Computed values

formula	symmetry	functional	result
ZrMnAl	Imma	DFT (r2SCAN)	E_f -0.42 eV/atom
orthorhombic praseodymium scandium oxide	Pnma, orthorhombic	DFT (r2SCAN)	electron mass parallel to the b-axis 1.1 m₀; electron mass parallel to the a-axis 1.9 m₀; electron effective mass along [001] 2.2 m₀
orthorhombic HfGaSn	Cmcm, orthorhombic	DFT (r2SCAN)	mean atomic volume 20.1 Å³/atom
trigonal SrCrTeO6	P312, trigonal	DFT (r2SCAN)	linear pressure coefficient of Eg -1.8 meV/GPa; theoretical change in band gap per unit volumetric strain 0.17 eV; theoretical volume deformation potential of the minimum direct band gap 0.22 eV; logarithmic derivative of the magnetic moment with respect to volume 0.25; bulk modulus 95.1 GPa